1. Mo(N(CH₃)₂)4 adsorbed on Mo(321) precovered with 5.4 Al per nm², 1.67 nm² cell: rev-vdW-DF2 (remark: this method missed its lab check on clean surfaces; an adsorbed state may be short-lived; the clean surface was searched harder than the layer) change in adsorption energy from the clean surface (positive if weaker) 1.55 eV